copper indium vanadium oxide (CuInVO5) (P21/c, no. 14) was studied in r2SCAN+U, where its computed bandgap equals 2.0 eV.
calcium gallium silicide (Ca4Ga3Si) (Pmm2, no. 25) was studied in DFT-r2SCAN, where its ρ_el-ph (T = 300 K, lowest-resistivity direction) equals 28.95 uOhm cm.